DFT results

DFT (PBEsol) gives a Cu$_3$Al$_4$Si$_4$(150) slab [Ibam] a surface energy of 1.02 J/m2.